## LaScNi$_4$Ga$_2$ intermetallic in P-6m2
DFT (r2SCAN) results
average imaginary part of the interband relative permittivity (800–2500 nm): 31

## Ag5Zn3 in Cmmm
DFT (r2SCAN) results
average imaginary part of the interband relative permittivity (800–2500 nm): 20

## NSi$_3$Zr$_5$ in P6$_3$/mcm
DFT (r2SCAN) results
average imaginary part of the interband relative permittivity (800–2500 nm): 26

## strontium gold germanide (Sr$_2$AuGe$_2$) in C2/m
DFT (r2SCAN) results
average imaginary part of the interband relative permittivity (800–2500 nm): 14

## ZrRhSn in P-62c
DFT (r2SCAN) results
average imaginary part of the interband relative permittivity (800–2500 nm): 22

## FeRhAu$_2$ intermetallic in P4mm
DFT (r2SCAN) results
average imaginary part of the interband relative permittivity (800–2500 nm): 46

## chromium aluminum silicide (Cr$_2$AlSi$_3$) in P4mm
DFT (r2SCAN) results
average imaginary part of the interband relative permittivity (800–2500 nm): 11

## Ag$_5$Au$_5$Ga$_2$ intermetallic in C2/m
DFT (r2SCAN) results
average imaginary part of the interband relative permittivity (800–2500 nm): 46

## Mg2Bi in I4/mmm
DFT (r2SCAN) results
average imaginary part of the interband relative permittivity (800–2500 nm): 18

## TaIr2Ge2 in Pnnm
DFT (r2SCAN) results
average imaginary part of the interband relative permittivity (800–2500 nm): 14

## LaCoSn$_2$Bi intermetallic in P4/mmm
r2SCAN+rVV10 results
average imaginary part of the interband relative permittivity (800–2500 nm): 32

## W2RuB2 in Immm
DFT (r2SCAN) results
average imaginary part of the interband relative permittivity (800–2500 nm): 47